Simulation summary

| Compound | Symmetry | Method | Result |
|---|---|---|---|
| ScInN₂ | P3m1 | DFT (PBE) | calculated density 5.103 g/cm³; mean distance to the closest neighbouring atom 2.129 Å; cell length a 3.563 Å; c 5.557 Å; mean distance between the In site and its first-shell neighbors 2.176 Å |
| GeBiInSe4 | I-4m2 | DFT (PBEsol) | calculated density 6.552 g/cm³; mean distance to the closest neighbouring atom 2.700 Å; cell length a 5.715 Å; c 11.05 Å; average In-site bond length (6 nearest neighbors) 2.803 Å |